First-principles data

Within DFT-r2SCAN, CoPd₃In₂Se₆ (No. 164) is found to have a Vzz(Co) of 1.87 ×10²¹ V/m², an electric field gradient asymmetry η at the cobalt nucleus of 0.00, a magnitude of the Co quadrupole coupling constant of 19.0 MHz, a highest ν_NQR(Co) of 4.08 MHz, a Vzz(In) of -6.07 ×10²¹ V/m² and an electric field gradient asymmetry η at the indium nucleus of 0.00.